Simulation summary

Crystal; Symmetry; Functional; Calculated band gap [eV]
monoclinic ZnPb4SeTe4; Cm, no. 8; revM06; 1.67